- Cu4ZrSnS6 (Cm, no. 8): PET-MAD-S 1.6 (machine-learned potential) Hill shear modulus 19.96 GPa, polycrystalline Young's modulus (Hill) 54.97 GPa, Γ-point frequency of the computational cell's topmost phonon branch 377.0 cm^-1, Hill-averaged Poisson ratio 0.377, isotropic aggregate VP 4.697 km/s, polycrystalline shear wave velocity 2.088 km/s
- Ta3Ag2 (I4/mmm): EAM (force field) (remark: doubtful: it relaxed to a cell whose proportions differ from the given one's by over 8%) Hill shear modulus 46.28 GPa, polycrystalline Young's modulus (Hill) 125.0 GPa, elastic stiffness coefficient c11 173.9 GPa, elastic stiffness coefficient c12 120.4 GPa, elastic stiffness coefficient c13 124.9 GPa, elastic stiffness coefficient c33 163.4 GPa
- LaY3Hf3ZrO14 (R-3m, no. 166): SevenNet-0 (machine-learned potential) Hill shear modulus 83.81 GPa, polycrystalline Young's modulus (Hill) 215.0 GPa, elastic stiffness coefficient c11 283.4 GPa, elastic stiffness coefficient c12 112.5 GPa, elastic stiffness coefficient c13 110.5 GPa, elastic stiffness coefficient c33 251.4 GPa
- Ni2CuSn4 (R-3m, no. 166): PET-OMat-S (machine-learned potential) Hill shear modulus 38.17 GPa, polycrystalline Young's modulus (Hill) 99.80 GPa, elastic stiffness coefficient c11 130.4 GPa, elastic stiffness coefficient c12 66.34 GPa, elastic stiffness coefficient c13 59.41 GPa, elastic stiffness coefficient c33 145.9 GPa
- Fe2Pd8Sb (C2/m, no. 12): PET-OMat-S (machine-learned potential) Hill shear modulus 41.10 GPa, polycrystalline Young's modulus (Hill) 112.5 GPa, Hill-averaged Poisson ratio 0.369, isotropic aggregate VP 4.307 km/s, polycrystalline shear wave velocity 1.964 km/s, elastic-constant Debye temperature TD 265.1 K
- Ba4Ga (I4/m, no. 87): PET-MAD-S 1.6 (machine-learned potential) Hill shear modulus 9.32 GPa, polycrystalline Young's modulus (Hill) 22.42 GPa, elastic stiffness coefficient c11 20.83 GPa, elastic stiffness coefficient c12 9.25 GPa, elastic stiffness coefficient c13 4.75 GPa, elastic stiffness coefficient c33 35.28 GPa
- SrCa2PSb (P4mm, no. 99): DFT (PBEsol) Hill shear modulus 17.28 GPa, polycrystalline Young's modulus (Hill) 43.46 GPa, elastic stiffness coefficient c11 81.97 GPa, elastic stiffness coefficient c12 10.09 GPa, elastic stiffness coefficient c13 15.73 GPa, elastic stiffness coefficient c33 36.79 GPa
- Ti2Ru3Ni2Al3 (P4mm, no. 99): PET-OMat-S (machine-learned potential) Hill shear modulus 96.63 GPa, polycrystalline Young's modulus (Hill) 245.9 GPa, elastic stiffness coefficient c11 308.4 GPa, elastic stiffness coefficient c12 121.8 GPa, elastic stiffness coefficient c13 108.5 GPa, elastic stiffness coefficient c33 325.9 GPa
- KMg3ZnBi3 (R3m, no. 160): PET-OMat-S (machine-learned potential) Hill shear modulus 10.27 GPa, polycrystalline Young's modulus (Hill) 26.81 GPa, Γ-point frequency of the computational cell's topmost phonon branch 228.1 cm^-1, Hill-averaged Poisson ratio 0.305, isotropic aggregate VP 2.665 km/s, polycrystalline shear wave velocity 1.412 km/s
- Rh3Ga (Pm-3m, no. 221): PET-OMat-S (machine-learned potential) Hill shear modulus 61.33 GPa, polycrystalline Young's modulus (Hill) 167.5 GPa, elastic stiffness coefficient c11 242.5 GPa, elastic stiffness coefficient c12 190.7 GPa, elastic stiffness coefficient c44 107.8 GPa, Hill-averaged Poisson ratio 0.366
- Mn2Ni10Al3Ga (Amm2, no. 38): MACE-MPA-0 (machine-learned potential) Hill shear modulus 60.71 GPa, polycrystalline Young's modulus (Hill) 161.7 GPa, Γ-point frequency of the computational cell's topmost phonon branch 389.9 cm^-1, ΔH_mix relative to MnNi5Ga2 (I4/mmm) and MnNi5Al2 (I4/mmm) -0.239 meV atom⁻¹, Hill-averaged Poisson ratio 0.332, isotropic aggregate VP 5.700 km/s
- Sc4Te3Se3 (C2, no. 5): SevenNet-l3i5+D3(BJ) (machine-learned potential) Hill shear modulus 20.68 GPa, polycrystalline Young's modulus (Hill) 55.50 GPa, Γ-point frequency of the computational cell's topmost phonon branch 278.5 cm^-1, ΔH_mix relative to Sc2Te3 (R-3c) and Sc2Se3 (R-3c) 15.89 meV atom⁻¹, Hill-averaged Poisson ratio 0.342, isotropic aggregate VP 4.128 km/s